| Crystal | System | Theory | Remark | Result |
|---|---|---|---|---|
| copper–lutetium neutral-atom pair in isolation | head-on impact, CM-frame energies, lowest electronic state obtained | scalar-relativistic Hartree-Fock | not checked against measurements | distance of closest approach (at 3000 eV) 0.4693 Å |
| an isolated pair of neutral Cu and Cd atoms | lowest electronic state found, head-on collision, by centre-of-mass energy | scalar-relativistic MP2 | not checked against measurements | distance of closest approach (at 1 eV) 1.979 Å; distance of closest approach (at 3 eV) 1.824 Å; distance of closest approach (at 10 eV) 1.597 Å; distance of closest approach (at 30 eV) 1.364 Å; distance of closest approach (at 100 eV) 1.101 Å; distance of closest approach (at 300 eV) 0.854 Å |
| vanadium–antimony neutral-atom pair in isolation | head-on impact, CM-frame energies, lowest electronic state obtained | scalar-relativistic PBE0 | not checked against measurements | distance of closest approach (at 1 eV) 1.962 Å; distance of closest approach (at 3 eV) 1.861 Å; distance of closest approach (at 10 eV) 1.655 Å; distance of closest approach (at 30 eV) 1.411 Å; distance of closest approach (at 100 eV) 1.126 Å; distance of closest approach (at 300 eV) 0.854 Å |
| krypton–mercury neutral-atom pair in isolation | head-on impact, CM-frame energies, lowest electronic state obtained | scalar-relativistic CCSD(T) | not checked against measurements | distance of closest approach (at 1 eV) 2.604 Å; distance of closest approach (at 3 eV) 2.241 Å; distance of closest approach (at 10 eV) 1.854 Å; distance of closest approach (at 30 eV) 1.534 Å; distance of closest approach (at 100 eV) 1.217 Å; distance of closest approach (at 300 eV) 0.963 Å |
| hydrogen–mercury neutral-atom pair in isolation | head-on impact, CM-frame energies, lowest electronic state obtained | scalar-relativistic MP2 | not checked against measurements | distance of closest approach (at 1 eV) 1.352 Å; distance of closest approach (at 3 eV) 1.199 Å; distance of closest approach (at 10 eV) 0.989 Å; distance of closest approach (at 30 eV) 0.778 Å; distance of closest approach (at 100 eV) 0.556 Å; distance of closest approach (at 300 eV) 0.3811 Å |
| an isolated pair of neutral Y and In atoms | lowest electronic state found, head-on collision, by centre-of-mass energy | scalar-relativistic Hartree-Fock | not checked against measurements | distance of closest approach (at 1 eV) 2.418 Å; distance of closest approach (at 3 eV) 2.206 Å; distance of closest approach (at 10 eV) 1.876 Å; distance of closest approach (at 30 eV) 1.547 Å; distance of closest approach (at 100 eV) 1.207 Å; distance of closest approach (at 300 eV) 0.937 Å |
| yttrium–xenon neutral-atom pair in isolation | head-on impact, CM-frame energies, lowest electronic state obtained | scalar-relativistic LDA | not checked against measurements | distance of closest approach (at 1 eV) 2.513 Å; distance of closest approach (at 3 eV) 2.258 Å; distance of closest approach (at 10 eV) 1.939 Å; distance of closest approach (at 30 eV) 1.626 Å; distance of closest approach (at 100 eV) 1.275 Å; distance of closest approach (at 300 eV) 0.971 Å |
| an isolated pair of neutral S and Br atoms | lowest electronic state found, head-on collision, by centre-of-mass energy | scalar-relativistic CCSD(T) | not checked against measurements | distance of closest approach (at 1 eV) 1.701 Å; distance of closest approach (at 3 eV) 1.629 Å; distance of closest approach (at 10 eV) 1.478 Å; distance of closest approach (at 30 eV) 1.281 Å; distance of closest approach (at 100 eV) 1.015 Å; distance of closest approach (at 300 eV) 0.749 Å |
| fluorine–rhenium neutral-atom pair in isolation | head-on impact, CM-frame energies, lowest electronic state obtained | scalar-relativistic Hartree-Fock | not checked against measurements | distance of closest approach (at 300 eV) 0.698 Å; distance of closest approach (at 1000 eV) 0.498 Å; distance of closest approach (at 3000 eV) 0.3398 Å |
| silicon–titanium neutral-atom pair in isolation | head-on impact, CM-frame energies, lowest electronic state obtained | scalar-relativistic LDA | not checked against measurements | distance of closest approach (at 1000 eV) 0.4361 Å; distance of closest approach (at 3000 eV) 0.2833 Å |
| nitrogen–iron neutral-atom pair in isolation | head-on impact, CM-frame energies, lowest electronic state obtained | scalar-relativistic r2SCAN | not checked against measurements | distance of closest approach (at 1000 eV) 0.3561 Å; distance of closest approach (at 3000 eV) 0.2211 Å |
| cobalt–rhenium neutral-atom pair in isolation | head-on impact, CM-frame energies, lowest electronic state obtained | scalar-relativistic Hartree-Fock | not checked against measurements; lacks spin-orbit coupling, which matters here | distance of closest approach (at 10 eV) 1.707 Å; distance of closest approach (at 30 eV) 1.346 Å; distance of closest approach (at 100 eV) 1.067 Å |
| copper–tin neutral-atom pair in isolation | head-on impact, CM-frame energies, lowest electronic state obtained | scalar-relativistic PBE0 | not checked against measurements | distance of closest approach (at 1000 eV) 0.625 Å; distance of closest approach (at 3000 eV) 0.4515 Å |
| molybdenum–lead neutral-atom pair in isolation | head-on impact, CM-frame energies, lowest electronic state obtained | scalar-relativistic MP2 | not checked against measurements | distance of closest approach (at 300 eV) 0.994 Å; distance of closest approach (at 1000 eV) 0.746 Å; distance of closest approach (at 3000 eV) 0.545 Å |
| an isolated pair of neutral Co and Cu atoms | lowest electronic state found, head-on collision, by centre-of-mass energy | scalar-relativistic MP2 | not checked against measurements; less sure, as one determinant describes the pair poorly | distance of closest approach (at 10 eV) 1.424 Å; distance of closest approach (at 100 eV) 0.955 Å; distance of closest approach (at 300 eV) 0.736 Å |
| an isolated pair of neutral N and Tl atoms | lowest electronic state found, head-on collision, by centre-of-mass energy | scalar-relativistic Hartree-Fock | not checked against measurements; lacks spin-orbit coupling, which matters here | distance of closest approach (at 1 eV) 1.921 Å; distance of closest approach (at 3 eV) 1.722 Å; distance of closest approach (at 10 eV) 1.454 Å; distance of closest approach (at 30 eV) 1.186 Å; distance of closest approach (at 100 eV) 0.918 Å |
| aluminum–vanadium neutral-atom pair in isolation | head-on impact, CM-frame energies, lowest electronic state obtained | scalar-relativistic Hartree-Fock | not checked against measurements | distance of closest approach (at 1 eV) 2.173 Å; distance of closest approach (at 3 eV) 1.876 Å; distance of closest approach (at 10 eV) 1.519 Å; distance of closest approach (at 30 eV) 1.211 Å; distance of closest approach (at 100 eV) 0.919 Å; distance of closest approach (at 300 eV) 0.657 Å |
| an isolated pair of neutral P and Ru atoms | lowest electronic state found, head-on collision, by centre-of-mass energy | scalar-relativistic MP2 | not checked against measurements | distance of closest approach (at 1 eV) 1.571 Å; distance of closest approach (at 3 eV) 1.519 Å; distance of closest approach (at 10 eV) 1.400 Å; distance of closest approach (at 30 eV) 1.228 Å; distance of closest approach (at 100 eV) 0.999 Å; distance of closest approach (at 300 eV) 0.775 Å |
| an isolated pair of neutral Rh and Hg atoms | lowest electronic state found, head-on collision, by centre-of-mass energy | scalar-relativistic MP2 | not checked against measurements | distance of closest approach (at 1 eV) 2.094 Å; distance of closest approach (at 3 eV) 1.970 Å; distance of closest approach (at 10 eV) 1.757 Å; distance of closest approach (at 30 eV) 1.522 Å; distance of closest approach (at 100 eV) 1.244 Å |
| zirconium–technetium neutral-atom pair in isolation | head-on impact, CM-frame energies, lowest electronic state obtained | scalar-relativistic CCSD(T) | not checked against measurements | distance of closest approach (at 30 eV) 1.325 Å; distance of closest approach (at 100 eV) 1.113 Å; distance of closest approach (at 300 eV) 0.903 Å; distance of closest approach (at 1000 eV) 0.666 Å |
| gallium–cadmium neutral-atom pair in isolation | head-on impact, CM-frame energies, lowest electronic state obtained | scalar-relativistic r2SCAN | not checked against measurements | distance of closest approach (at 1 eV) 2.095 Å; distance of closest approach (at 3 eV) 1.903 Å; distance of closest approach (at 10 eV) 1.640 Å; distance of closest approach (at 30 eV) 1.383 Å; distance of closest approach (at 100 eV) 1.114 Å; distance of closest approach (at 300 eV) 0.876 Å |
| xenon–thallium neutral-atom pair in isolation | head-on impact, CM-frame energies, lowest electronic state obtained | scalar-relativistic ωB97M-V | not checked against measurements | distance of closest approach (at 300 eV) 1.056 Å; distance of closest approach (at 1000 eV) 0.789 Å; distance of closest approach (at 3000 eV) 0.578 Å |
| an isolated pair of neutral Cl and Re atoms | lowest electronic state found, head-on collision, by centre-of-mass energy | scalar-relativistic Hartree-Fock | not checked against measurements; lacks spin-orbit coupling, which matters here | distance of closest approach (at 1 eV) 1.856 Å; distance of closest approach (at 3 eV) 1.772 Å; distance of closest approach (at 10 eV) 1.583 Å; distance of closest approach (at 30 eV) 1.355 Å; distance of closest approach (at 100 eV) 1.074 Å |
| an isolated pair of neutral Cu and Re atoms | lowest electronic state found, head-on collision, by centre-of-mass energy | scalar-relativistic LDA | not checked against measurements | distance of closest approach (at 300 eV) 0.861 Å; distance of closest approach (at 1000 eV) 0.651 Å; distance of closest approach (at 3000 eV) 0.4774 Å |